amorphous form of InGaZnO4, In atom (with a share of the trapped electrons; neighbours O at 2.21, 2.25, 2.26 and 2.28 Å; nearest metal In at 2.83 Å; 1.59 Å from the defect) at an O vacancy holding one H (charge -1; as H on metal; the missing O was bonded to 3 In and 1 Ga; nearest metals In at 1.6 Å, In at 1.8 Å, In at 2.2 Å, Zn at 3.5 Å and Ga at 3.6 Å) by HSE06 on r²SCAN geometries (remark: such values missed their lab check, which had only other elements; a learned potential made the glass; metals trap two of the electrons, and in HSE06 such forms are almost never as stable as charge +1) → quadrupole coupling C_Q of ¹¹⁵In -216 MHz, field-gradient asymmetry η 0.47
4H-SiC (P63mc), Si on C's site next to interstitial H, 4H polytype, charge 0, spin 1/2, on the hexagonal site of C, about Cs symmetry, nucleus: Si with 3 C at 1.87 Å and 1 Si at 2.15 Å, 2.5 Å from the atom with the most spin, mean of 2 alike by HSE (remark: this charge is never the stable one; the isotropic part lacks core polarization) → principal ²⁹Si hyperfine value (smallest in size) -26.6 MHz, principal ²⁹Si hyperfine value (middle in size) -27.0 MHz, principal ²⁹Si hyperfine value (largest in size) -35.3 MHz
Si–N bond cleavage in Si(NHSiH3)2F-NHSiH3 (a silicon nitride cluster model) by OH⁻ with N(CH3)4⁺ in aqueous solution, 3 further explicit waters, etchant at 1 mol/L, its parts already together, associative path by ωB97M-V/C-PCM//B3LYP-D4 (remark: this method missed its lab check; in ωB97M-V/SMD it lies below a neighboring minimum, so is no barrier from that side) → Gibbs energy of the second transition state relative to the separated reactants (H transfer, 25 °C) 7.9 kJ/mol
SiO2(101) surface in the α-cristobalite phase with a silanol number of 4.9 OH/nm² (single silanols), etch step (*O)2(*S)SiF + HCl(g) → (*O)2SiClF + *SH (HCl breaking the Si-S back bond; S in place of one of the site's O neighbours), 1.63 nm² cell by RPBE//r²SCAN+rVV10 (remark: r2SCAN+rVV10 missed its lab check on barriers) → activation barrier (from the adsorbed state) 1.39 eV, transition-state energy (relative to the separated reactants) 1.34 eV, reverse barrier -0.12 eV, overall barrier (largest rise from any state to a later one) 1.51 eV
vacancy of P in free-standing monolayer phosphorene by rev-vdW-DF2 (remark: such values missed their lab check) → transition level above valence band (0/-1) 0.65 eV, transition level below conduction band (0/-1) 0.13 eV, transition level relative to the vacuum level (0/-1) -4.50 eV
amorphous indium gallium oxide with an atomic In:Ga ratio of 1:1, O atom (neighbours Ga at 1.87 Å (which has 5 O), In at 2.09 Å (6 O), In at 2.19 Å (4 O), In at 2.40 Å (6 O); 3.58 Å from the defect) at an O vacancy (charge +1; the missing O was bonded to 2 In and 1 Ga; nearest metals In at 2.0 Å, Ga at 3.1 Å, In at 3.1 Å, Ga at 3.2 Å and Ga at 3.2 Å) by HSE06 on r²SCAN geometries (remark: not checked against measurements; a learned potential made the glass; this form is never the stable one in HSE06) → isotropic ¹⁷O hyperfine coupling -70.2 MHz, principal ¹⁷O hyperfine value (smallest in size) -58.2 MHz, principal ¹⁷O hyperfine value (middle in size) -58.4 MHz, principal ¹⁷O hyperfine value (largest in size) -94.1 MHz
gaseous RhCp(thf), name: (cyclopentadienyl)(tetrahydrofuran)rhodium by ωB97M-V//ωB97X-D3(BJ) (remark: not checked against measurements) → vertical ionization energy 5.96 eV, adiabatic ionization energy 5.56 eV
polar o-HfO2 with 12.5% of the cations replaced by Sm and 3.12% of the O sites left vacant as compensation, stress-free, one quasi-random Hf28Sm4O62 cell, uniform polarization reversal with oxygen crossing the cation planes, through Pbcm by r²SCAN (remark: not checked against measurements) → switching barrier 185.4 meV per formula unit, energy of the reversed state relative to the start, with the dopants left in place 28.8 meV per formula unit, spontaneous polarization (half the charge switched along c) 69.7 μC/cm²
C2 adsorbate on Si-terminated CoSi2(111) bearing 8.1 O atoms nm⁻², 1.12 nm² cell by optB88-vdW//rev-vdW-DF2 (remark: the same calculation in rev-vdW-DF2 missed its lab check on clean surfaces; the surface itself rearranges; the layer rearranges into a lower form than its reference; an adsorbed state may be short-lived; the layer has a lower arrangement that the search missed; the search may have missed a lower arrangement of the layer; may include a further rebuilding of the surface) → formation energy (against CH4(g) and H2(g)) 3.69 eV, change in adsorption energy from the clean surface (positive if weaker) -0.36 eV
reaction [Ce(SO4)2(H2O)5](aq) ⇌ [Ce(SO4)2(OH)(H2O)3]⁻(aq) + H2O + H⁺(aq), ligand, in any protonation state: sulfate by ωB97M-V/SMD//B3LYP-D4 with 12 explicit outer waters (remark: this method missed its lab check; the method's mean absolute error on like measurements is 1.6 log units) → pKa at 25 °C 2.4, standard Gibbs energy of reaction at 25 °C 13.9 kJ/mol
clean Mo(110) surface, reaction MoO2Cl2 → MoOCl2* + O* at a full inhibitor layer of butanoic acid (bound by nPrCOOH → C4H7O* + O* + ½ H2; 3.9 per nm²), 1.54 nm² cell by r²SCAN+rVV10 (remark: the inhibitors move aside, over an unknown barrier) → Bader charge of the reacting O atom at the transition state -1.12 e
amorphous Ta3N5, reaction Ta-N + H2O → Ta-OH + H-N of one molecule with one Ta-N bond, at one 2.06 Å bond picked for a low transition state, with the attacked Ta bonded to 6 N, and the leaving N to 3 Ta at angles of 103° and 119° to the bond by PBE0-D3(BJ) on r²SCAN+rVV10 geometries (remark: not checked against measurements; a learned potential made the glass; other bonds change too; the search is unsure in glasses with a metal) → energy of the molecule beside the bond before it reacts (relative to the free gas and the empty glass) -0.53 eV